Simulation summary

Formula & Space group & Functional & Result \\
\hline
F6 Rh1 Sc1 & R$\bar{3}$, no. 148 & r²SCAN & mean Bader basin volume (Sc) 8.2 Å³; mean Bader basin volume (Rh) 11.8 Å³; mean Bader basin volume (F) 14.3 Å³ \\
Ag1 Au3 La2 & Imm2, no. 44 & r²SCAN & mean Bader basin volume (La) 22.9 Å³; mean Bader basin volume (Ag) 24.4 Å³; mean Bader basin volume (Au) 27.4 Å³ \\
Co2 Ge2 Pd1 & P4/mbm, no. 127 & r²SCAN & mean Bader basin volume (Co) 11.1 Å³; mean Bader basin volume (Pd) 15.9 Å³; mean Bader basin volume (Ge) 12.9 Å³ \\
Ca2 Cd1 Cs3 F9 & P$\bar{3}$m1, no. 164 & r²SCAN & mean Bader basin volume (Cs) 32.2 Å³; mean Bader basin volume (Ca) 11.5 Å³; mean Bader basin volume (Cd) 14.0 Å³; mean Bader basin volume (F) 15.6 Å³ \\
Ti4VRh3 & I4/mmm & r²SCAN & mean Bader basin volume (Ti) 10.0 Å³; mean Bader basin volume (V) 14.1 Å³; mean Bader basin volume (Rh) 20.8 Å³ \\
C$_{13}$H$_{11}$Cl$_3$O$_2$S$_4$Zn & P$\bar{1}$, no. 2 & r2SCAN+rVV10 & mean Bader basin volume (Zn) 12.5 Å³; mean Bader basin volume (H) 6.4 Å³; mean Bader basin volume (C) 9.9 Å³; mean Bader basin volume (O) 15.2 Å³; mean Bader basin volume (S) 26.8 Å³; mean Bader basin volume (Cl) 30.3 Å³ \\
W4FeIr5 & P4/mmm & r²SCAN & mean Bader basin volume (W) 13.0 Å³; mean Bader basin volume (Fe) 9.6 Å³; mean Bader basin volume (Ir) 16.8 Å³ \\
Cu2 F7 Rb3 & I4/mmm, no. 139 & r2SCAN+U & mean Bader basin volume (Rb) 23.6 Å³; mean Bader basin volume (Cu) 8.7 Å³; mean Bader basin volume (F) 13.8 Å³ \\
Rh2 Sn1 V1 & I4/mmm, no. 139 & r²SCAN & mean Bader basin volume (Rh) 17.5 Å³; mean Bader basin volume (V) 10.2 Å³; mean Bader basin volume (Sn) 15.6 Å³ \\
C$_{13}$H$_{11}$NO$_3$S & P$\bar{1}$, no. 2 & r2SCAN+rVV10 & mean Bader basin volume (C) 10.6 Å³; mean Bader basin volume (H) 6.3 Å³; mean Bader basin volume (O) 14.8 Å³; mean Bader basin volume (N) 6.9 Å³; mean Bader basin volume (S) 23.0 Å³ \\
Al2 O3 & C2/c, no. 15 & r²SCAN & mean Bader basin volume (Al) 3.3 Å³; mean Bader basin volume (O) 13.2 Å³ \\
Cl3 Cs3 Ge2 I4 & Imm2, no. 44 & r2SCAN+rVV10 & mean Bader basin volume (Cs) 39.6 Å³; mean Bader basin volume (Ge) 17.5 Å³; mean Bader basin volume (I) 50.5 Å³; mean Bader basin volume (Cl) 32.4 Å³ \\
C$_{11}$H$_{12}$O$_5$N$_2$ & P1, no. 1 & r2SCAN+rVV10 & mean Bader basin volume (C) 9.2 Å³; mean Bader basin volume (H) 5.9 Å³; mean Bader basin volume (O) 15.8 Å³; mean Bader basin volume (N) 9.9 Å³ \\
B1 O3 Sb1 Sr3 & P6$_3$/mmc, no. 194 & r²SCAN & mean Bader basin volume (Sr) 19.2 Å³; mean Bader basin volume (Sb) 61.2 Å³; mean Bader basin volume (B) 1.8 Å³; mean Bader basin volume (O) 16.2 Å³ \\
Cu1 Ga2 Pd1 Sr1 & I$\bar{4}$m2, no. 119 & r²SCAN & mean Bader basin volume (Sr) 18.7 Å³; mean Bader basin volume (Pd) 22.7 Å³; mean Bader basin volume (Cu) 17.8 Å³; mean Bader basin volume (Ga) 19.6 Å³ \\
Ba1 Cl1 Co1 O2 & Cmcm, no. 63 & r2SCAN+U & mean Bader basin volume (Ba) 25.5 Å³; mean Bader basin volume (Co) 12.3 Å³; mean Bader basin volume (O) 15.2 Å³; mean Bader basin volume (Cl) 35.1 Å³ \\
Hf4Mn7Ge6 & Im-3m & r²SCAN & mean Bader basin volume (Hf) 14.4 Å³; mean Bader basin volume (Mn) 13.1 Å³; mean Bader basin volume (Ge) 19.0 Å³ \\
Be1 Cd1 Se2 & Pmn2$_1$, no. 31 & r²SCAN & mean Bader basin volume (Cd) 20.9 Å³; mean Bader basin volume (Be) 2.5 Å³; mean Bader basin volume (Se) 32.8 Å³ \\
As2 Ba1 Fe1 Ni1 & I$\bar{4}$m2, no. 119 & r²SCAN & mean Bader basin volume (Ba) 26.3 Å³; mean Bader basin volume (Fe) 12.8 Å³; mean Bader basin volume (Ni) 13.9 Å³; mean Bader basin volume (As) 25.0 Å³ \\
ordered Mn$_2$CoGe$_{0.5}$Si$_{0.5}$ & P$\bar{4}$m2, no. 115 & r²SCAN & mean Bader basin volume (Mn) 10.8 Å³; mean Bader basin volume (Co) 12.1 Å³; mean Bader basin volume (Ge) 15.0 Å³; mean Bader basin volume (Si) 13.7 Å³ \\
As2 Co1 Mg1 O7 & P2$_1$/c, no. 14 & r2SCAN+U & mean Bader basin volume (Mg) 4.9 Å³; mean Bader basin volume (Co) 10.6 Å³; mean Bader basin volume (As) 7.4 Å³; mean Bader basin volume (O) 14.8 Å³ \\
Li6NiCo(CO3)2(PO4)2 & Pm & r2SCAN+U & mean Bader basin volume (Li) 3.4 Å³; mean Bader basin volume (Ni) 9.1 Å³; mean Bader basin volume (Co) 9.3 Å³; mean Bader basin volume (C) 3.4 Å³; mean Bader basin volume (P) 2.7 Å³; mean Bader basin volume (O) 14.9 Å³ \\
C$_8$H$_8$HgN$_4$S$_2$ & Fdd2, no. 43 & r2SCAN+rVV10 & mean Bader basin volume (Hg) 21.6 Å³; mean Bader basin volume (C) 9.4 Å³; mean Bader basin volume (N) 17.7 Å³; mean Bader basin volume (H) 6.1 Å³; mean Bader basin volume (S) 28.7 Å³ \\
Ra2CaRuO6 & Fm-3m & r²SCAN & mean Bader basin volume (Ra) 25.3 Å³; mean Bader basin volume (Ca) 10.9 Å³; mean Bader basin volume (Ru) 9.2 Å³; mean Bader basin volume (O) 13.3 Å³ \\